Computed values

cubic IrAl in Pm-3m, no. 221, Mo diffusing by the vacancy mechanism, on Al's site, paired with a vacancy of Al
functional: PBEsol on r²SCAN geometries
remark: not checked against measurements
impurity–vacancy binding energy (positive if attractive): 0.12 eV

trigonal Ni2Al3 in P-3m1, no. 164, Cu diffusing by the vacancy mechanism, on Ni's site, paired with a vacancy of Ni
functional: RPBE on r²SCAN geometries
remark: not checked against measurements
impurity–vacancy binding energy (positive if attractive): 0.04 eV

Ni3Si in Pm-3m, Ge migration by the vacancy mechanism, starting from Ge on Ni's site and a vacancy of Ni, whose lowest pair has Ge moved to Si's site
functional: PBEsol on r²SCAN geometries
remark: not checked against measurements; the host rearranges differently round the pair and the lone vacancy
impurity–vacancy binding energy (positive if attractive): 0.32 eV

orthorhombic RhSi in Pnma, no. 62, Ir diffusing by the vacancy mechanism, on Rh's site, paired with a vacancy of Rh, axes b < a < c
functional: r²SCAN
remark: not checked against measurements
impurity–vacancy binding energy (positive if attractive): 0.16 eV

trigonal Ta2N in P-31m, no. 162, In diffusing by the vacancy mechanism, on Ta's site, paired with a vacancy of Ta
functional: optB86b-vdW on r²SCAN geometries
remark: not checked against measurements
impurity–vacancy binding energy (positive if attractive): 0.47 eV

cubic PtAl2 in Fm-3m, no. 225, Cr diffusing by the vacancy mechanism, on Al's site, paired with a vacancy of Al
functional: optB86b-vdW on r²SCAN geometries
remark: not checked against measurements
impurity–vacancy binding energy (positive if attractive): -0.02 eV

tetragonal Nb4N3 in I4/mmm, no. 139, Ti diffusing by the vacancy mechanism, on Nb's site, paired with a vacancy of Nb
functional: PBEsol on r²SCAN geometries
remark: not checked against measurements
impurity–vacancy binding energy (positive if attractive): 0.00 eV

hexagonal MoP in P-6m2, no. 187, K diffusing by the vacancy mechanism, on Mo's site, paired with a vacancy of Mo
functional: optB86b-vdW on r²SCAN geometries
remark: not checked against measurements; a structure wasn't relaxed in its final electronic state
impurity–vacancy binding energy (positive if attractive): 0.39 eV

Ti3SiC2 in P63/mmc, Y migration by the vacancy mechanism, on Si's site, paired with a vacancy of Si
functional: PBEsol on r²SCAN geometries
remark: not checked against measurements
impurity–vacancy binding energy (positive if attractive): -0.07 eV

hexagonal MoC in P-6m2, no. 187, Ir diffusing by the vacancy mechanism, on Mo's site, paired with a vacancy of Mo
functional: RPBE on r²SCAN geometries
remark: not checked against measurements
impurity–vacancy binding energy (positive if attractive): 0.52 eV

hexagonal VN in P-6m2, no. 187, Au diffusing by the vacancy mechanism, on N's site, paired with a vacancy of N
functional: optB86b-vdW on r²SCAN geometries
remark: not checked against measurements
impurity–vacancy binding energy (positive if attractive): 1.16 eV

orthorhombic TiSi2 in Fddd, no. 70, Cd diffusing by the vacancy mechanism, on Si's site, paired with a vacancy of Si, axes a < b < c
functional: PBEsol on r²SCAN geometries
remark: not checked against measurements
impurity–vacancy binding energy (positive if attractive): 0.55 eV

hexagonal Ti in P63/mmc, no. 194, Rh diffusing by the vacancy mechanism, on Ti's site, paired with a vacancy of Ti
functional: RPBE on r²SCAN geometries
remark: not checked against measurements
impurity–vacancy binding energy (positive if attractive): 0.18 eV

tetragonal Ru2Al3 in I4/mmm, no. 139, La diffusing by the vacancy mechanism, on Ru's site, paired with a vacancy of Ru
functional: RPBE on r²SCAN geometries
remark: not checked against measurements
impurity–vacancy binding energy (positive if attractive): 1.62 eV

hexagonal NbN in P-6m2, no. 187, Mn diffusing by the vacancy mechanism, on N's site, paired with a vacancy of N
functional: optB86b-vdW on r²SCAN geometries
remark: not checked against measurements
impurity–vacancy binding energy (positive if attractive): 0.64 eV